DFT results

| crystal | case | theory | remark | FS segregation energy with the solute in its most stable site on either fracture surface, substitutional site in bulk Rh as zero (negative = bound) [eV] |
|---|---|---|---|---|
| Rh Σ5 (001) twist GB (fcc) with Si | 0.72 nm² per solute atom | r²SCAN | not checked against measurements | -0.75 |